DFT results

Calculations on the band of the Ge-Si stretch of SiH bonded to two Cl and Ge (one mode per cell) at the reacting site after the step SiH2Cl2(g) → SiHCl2* + H* (at two bonded surface atoms (bare Ge and bare Ge)) on otherwise H-saturated Ge(110) surface (1.4 nm² per periodic cell) with rev-vdW-DF2 (remark: the product may have lower forms) yield an average length of the bonds undergoing the stretching vibration of 2.418 angstrom.

With r2SCAN+rVV10, we obtain for the band of the symmetric C-H stretch of CH2 bonded to C and Si (one mode per cell) at the reacting site after the step O-H* + Si(nPr)(OMe)3 → O-Si(nPr)(OMe)2* + MeOH on amorphous SiO₂ slab bearing 4.1 OH per square nanometer of surface (1.5 nm² per periodic cell) (remark: one small patch, and a learned potential made the glass; the product may have lower forms) an average length of the bonds undergoing the stretching vibration of 1.099 angstrom and a Cartesian IFC between the bonded atoms in the bond direction of 28.7 eV/Å².

Calculations on the band of the Si-H stretch of SiH bonded to three Si (one mode per cell) at the reacting site before the step Si-H* + HfCl4 → Si-HfCl3* + HCl on H-terminated Si(111) (one H per surface Si atom) (1.2 nm² per periodic cell) with DFT (PBEsol) yield an average length of the bonds undergoing the stretching vibration of 1.509 angstrom.

Calculations on the band of the N-H stretch of hydrogen-bonded NH bonded to two Si (one mode per cell) at the reacting site after the step N-H* + SiMe3Cl → N-SiMe3* + HCl on β-Si₃N₄(0001) (NH₂: 6.0 nm⁻², NH: 6.0 nm⁻²) (1.5 nm² per periodic cell) with DFT (PBEsol) (remark: the product may have lower forms) yield an average length of the bonds undergoing the stretching vibration of 1.045 angstrom.

With rev-vdW-DF2, we obtain for the band of the N-H stretch of hydrogen-bonded NH bonded to Al and Hf (one mode per cell) at the reacting site after the step N-H* + HfCl4 → N-HfCl3* + HCl on AlN(101̄0) passivated with one NH₂ group on every outermost Al and one H atom on every outermost N (0.9 nm² per periodic cell) (remark: the product may have lower forms) an average length of the bonds undergoing the stretching vibration of 1.046 angstrom.

With rev-vdW-DF2, we obtain for the band of the symmetric Ru-N stretch of NH bonded to N and two Ru (mixed with the skeletal bend at NH bonded to N and two Ru; skeletal bend at Ru bonded to N and 9 Ru; one mode per cell) at the reacting site after the step N2H4 → NHNH2* + H* (N2H4 dissociates at a bond to H) on clean Ru(0001) surface (1.0 nm² per periodic cell) (remark: the product may have lower forms) an average length of the bonds undergoing the stretching vibration of 2.117 angstrom.

Calculations on the band of the symmetric C-H stretch of CH3 bonded to Si (the higher in wavenumber of 2 such; one mode per cell) at the reacting site after the step O-H* + SiMe2(NMe2)2 → O-SiMe2(NMe2)* + HNMe2 on OH-covered monoclinic HfO₂(1̄11) (2.3 terminal OH nm⁻², 2.3 bridging OH nm⁻²) (1.3 nm² per periodic cell) with rev-vdW-DF2 (remark: the product may have lower forms) yield an average length of the bonds undergoing the stretching vibration of 1.103 angstrom.

With rev-vdW-DF2, we obtain for the band of the symmetric C-H stretch of CH3 bonded to O (3 modes per cell) at the reacting site after the step O-H* + Hf(OMe)4 → O-Hf(OMe)3* + MeOH on hydroxylated α-Al₂O₃(0001) with a bridging OH density of 15.3 nm⁻² (1.4 nm² per periodic cell) (remark: the product may have lower forms) an average length of the bonds undergoing the stretching vibration of 1.109 angstrom.